DFT results

1. B19 PtMo(011) slab: r2SCAN+rVV10 work function 4.89 eV
2. CuSe (P-3m1), (0001) surface: PBE work function 5.43 eV
3. HfSiAs (P4/nmm), (001) surface: r2SCAN work function 5.12 eV
4. orthorhombic CaGe(010) slab (Cmcm): r2SCAN work function 1.99 eV
5. tetragonal AlIr<sub>2</sub>B<sub>2</sub>(101) slab (I4/mmm): PBE work function 4.29 eV
6. LaCoSi2 (Cmcm), (100) surface: r2SCAN work function 3.86 eV
7. cubic Be<sub>4</sub>P<sub>6</sub>N<sub>12</sub>Se(100) slab (I-43m): r2SCAN work function 6.30 eV
8. tetragonal Ta<sub>2</sub>Se(001) slab (P4/nmm): PBE work function 3.71 eV
9. ScAu2Ga (Fm-3m), (110) surface: r2SCAN+rVV10 work function 4.25 eV
10. tetragonal Pd<sub>2</sub>YP<sub>2</sub>(112) slab (I4/mmm): r2SCAN+rVV10 work function 4.18 eV
11. hexagonal NiBaP(10-12) slab (P6<sub>3</sub>/mmc), non-spin-polarized: PBE work function 2.89 eV
12. tetragonal NiZr<sub>2</sub>(001) slab (I4/mmm), non-spin-polarized: r2SCAN work function 4.12 eV
13. ε-TiH<sub>2</sub>(112) slab: r2SCAN+rVV10 work function 3.28 eV
14. rock-salt LaP (Fm-3m), (100) surface: r2SCAN+rVV10 work function 3.85 eV
15. orthorhombic NiBaAs(101) slab (Pnma), non-spin-polarized: r2SCAN work function 1.78 eV
16. LaAc3 (Pm-3m), (111) surface: PBE work function 3.04 eV
17. tetragonal Cu<sub>2</sub>ThGe<sub>2</sub>(112) slab (I4/mmm): r2SCAN+rVV10 work function 4.40 eV
18. tetragonal PbSe<sub>2</sub>(213) slab (I4/mcm): r2SCAN+rVV10 work function 5.02 eV
19. tetragonal NiNdGe(001) slab (P4/nmm), non-spin-polarized: r2SCAN work function 2.23 eV
20. orthorhombic IrTiGe(100) slab (Pnma): r2SCAN work function 3.55 eV
21. FeSi-type OsSi (P213), (110) surface: r2SCAN work function 5.35 eV
22. tetragonal Pd<sub>2</sub>CsSb<sub>2</sub>(001) slab (I4/mmm): r2SCAN+rVV10 work function 1.41 eV
23. tetragonal Ni<sub>2</sub>B(101) slab (I4/mcm), non-spin-polarized: r2SCAN+rVV10 work function 4.97 eV
24. Pd3Te2 (Cmcm), (110) surface: r2SCAN work function 4.82 eV